Computed values

| Crystal | Symmetry | System | Theory | Remark | Isotropic ³³S hyperfine coupling a [MHz] | Axial ³³S hyperfine coupling b (A∥ = a + 2b) [MHz] |
|---|---|---|---|---|---|---|
| quartz (silicon(IV) oxide) | P3₂21 | C replacing Si neighboring S replacing O, charge -1, spin 1/2, about C1 symmetry, nucleus: S with 1 Si at 1.97 Å, part of the defect, 3.05 Å from the atom with the most spin | PBEsol on HSE06 geometries | a lower, rearranged state exists; the isotropic part lacks core polarization | 11.3 | 0.90 |
| zinc-blende GaAs | F-43m | Ga on As's site next to S on As's site, charge +1, spin 1, about Cs symmetry, nucleus: S with 4 Ga at 2.44 to 2.50 Å, part of the defect, 4.03 Å from the atom with the most spin | r2SCAN on HSE06 geometries | the ground state is unsure; the isotropic part lacks core polarization | -0.34 | 0.24 |
| wurtzite aluminium nitride | P6₃mc | Mg replacing Al neighboring S replacing N, charge +1, spin 1/2, about Cs symmetry, nucleus: S with 3 Al at 2.19 to 2.22 Å and 1 Mg at 2.35 Å, part of the defect, 3.16 Å from the atom with the most spin | HSE06 | the isotropic part lacks core polarization | 9.53 | 6.23 |
| carbon | Fd3̄m | substitutional Al impurity neighboring a substitutional S impurity, charge 0, spin 1/2, about Cs symmetry, nucleus: S with 3 C at 1.71 to 1.72 Å and 1 Al at 2.01 Å, part of the defect and with the most spin | HSE06 | the isotropic part lacks core polarization | 257 | 18.9 |
| c-elemental silicon | - | substitutional S impurity neighboring a substitutional Sb impurity, charge 0, spin 1/2, about C3v symmetry, nucleus: S with 3 Si at 2.31 Å, part of the defect, 2.31 Å from the atom with the most spin | PBEsol on HSE06 geometries | the cell is far too small for this state; the isotropic part lacks core polarization | 94.0 | 1.60 |
| wurtzite gallium mononitride | P6₃mc | Li replacing Ga neighboring S replacing N, charge +1, spin 1, about Cs symmetry, nucleus: S with 3 Ga at 2.26 to 2.29 Å and 1 Li at 2.29 Å, part of the defect, 3.13 Å from the atom with the most spin | DD-PBE0 on HSE06 geometries | the isotropic part lacks core polarization | 15.4 | 3.19 |
| wurtzite ZnO | P63mc | Li on Zn's site next to S on O's site, charge 0, spin 1/2, about Cs symmetry, nucleus: S with 3 Zn at 2.28 to 2.30 Å and 1 Li at 2.43 Å, part of the defect and with the most spin | HSE06 | this charge is never the stable one; the isotropic part lacks core polarization | 17.4 | 62.1 |
| monoclinic hafnium(IV) oxide | P2₁/c | S replacing O neighboring Ti replacing Hf, charge -2, spin 1, on the O site with 3 Hf at a mean 2.08 Å, about C1 symmetry, nucleus: S with 1 Ti at 2.33 Å and 3 Hf at 2.36 to 3.07 Å, part of the defect, 2.33 Å from the atom with the most spin | DD-PBE0 on HSE06 geometries | the isotropic part lacks core polarization | -5.83 | 0.25 |